Computed values

HfNF (space group Fdd2)
functional: r2SCAN
calculated E_g (direct): 3.65 eV

LAU-type GaPO4 at 202 K and 1 bar
functional: PBE-D3(BJ)
excess energy over the quartz structure: 11.9 kJ/mol per T

GaAs doped to 10^17.3 cm⁻³ with magnesium, grown at 1000 °C in 10^−4 bar of hydrogen with the anion chemical potential a fraction 0 of the way from the anion-poor to the anion-rich limit, and subsequently annealed at 600 °C
functional: VASP (PBEsol)
log₁₀ of the hole density in cm⁻³: 18.12
base-10 logarithm of the compensating charge per cubic centimeter: 13.99
chemical potential excess over saturation: -0.780 eV

α-lithium aluminate (space group #166)
functional: r2SCAN
r2SCAN starting-point direct band gap: 7.60 eV

BC₂N (space group #160)
functional: r2SCAN
ρ_calc: 3.49 g/cm3
formation energy ΔE_cp relative to the most competing phases: 286 meV per atom

SnGa₃Zr₂ (space group #51)
functional: r2SCAN
compression modulus: 100 GPa

ZnCaO₂ (space group #166)
functional: r2SCAN
formation energy per atom: -2.33 eV/atom

LuIr4B4 (space group I41/acd), interstitial H
functional: r2SCAN
H–host binding energy for a single guest atom: -0.89 eV
relaxation volume of one H interstitial: 4.5 Å3
difference in total cell magnetic moment (with minus without one interstitial H atom): 0.00 μ_B

Ti₂AlNaO₆ (space group #147)
functional: r2SCAN
ρ_calc: 3.71 g/cm3
atomisation energy per atom: 6.18 eV/atom

alpha-alane (aluminum hydride)
functional: r2SCAN
ρ_calc: 1.50 g/cm3
formation energy ΔE_cp relative to the most competing phases: -72 meV per atom
atomisation energy per atom: 2.72 eV/atom
experimental value: density = 1.48 g/cm³, cohesive energy = 2.67 eV per atom

Al₃₈Ga₈In₂N₄₈:S at a strain of +0.6%
functional: HSE (32% exact exchange)
formation energy relative to the unstrained binary compounds: 28 meV per cation

Pt₃Sn on Ir/Pt(111) at 160 °C and −0.5% strain
functional: our DFT code (PBE)
mean d-band energy: -2.71 eV
lowest ΔE for place exchange with the second layer: 0.54 eV
E_ad of CO: -1.27 eV
M–CO stretching frequency of atop CO: 485 1/cm

Sn₃IrTh (space group #107)
functional: r2SCAN+rVV10
net spin moment: 0.00 μB per atom

SnSe with 10^19.6 lithium dopant atoms per cubic centimetre, synthesized at 450 °C with the anion share set to 1
functional: HSE (33% exact exchange) defect energies in mass action
log₁₀ of the hole density in cm⁻³: 19.61
base-10 logarithm of the compensating charge per cubic centimeter: 15.45
chemical potential excess over saturation: 0.160 eV

AlBaGe (space group #187)
functional: r2SCAN
ρ_calc: 4.61 g/cm3
formation energy ΔE_cp relative to the most competing phases: -22 meV per atom
atomisation energy per atom: 3.74 eV/atom
DOS at E_F: 0.46 per eV per atom

SiC: 4H-SiC with 2 C and 1 O added, and 1 Si removed, in charge state −1, structure c80c43
functional: our DFT code (PBEsol)
energy change from the start: -15.18 eV

RaPdTl (space group C2/m)
functional: r2SCAN
calculated band gap E_g: 0.00 eV

Pt₅TiP (space group #123)
functional: r2SCAN
remark: the magnetic order is undecided
net spin moment: 0.00 μB per atom

SnRhMgLi (space group #216)
functional: r2SCAN
average volume per atom: 16.2 Å3/atom

BaNaAs (001) surface (space group #129)
functional: r2SCAN+rVV10
E_vac − E_VBM (slab's XC functional): 2.12 eV
electron affinity calculated with the slab's functional: 1.39 eV

DyMg3 (space group Fm-3m)
functional: r2SCAN
ρ_calc: 4.05 g/cm3
formation energy ΔE_cp relative to the most competing phases: -17 meV per atom
DOS at E_F: 0.46 per eV per atom

PbRhLa (space group #189)
functional: r2SCAN
net spin moment: 0.00 μB per atom

Ti3Ta2Ga2C4 (space group R-3m), compare: mixture
functional: LDA
calculated LDA band gap: 0.00 eV

diamond-cubic carbon layer with a thickness of 10 µm and a doping concentration of 5×10¹⁶ cm⁻³
functional: VASP (PBE)
reverse breakdown voltage: 425 V
critical electric field: 3.65 MV/cm
hole ionization threshold: 6.28 eV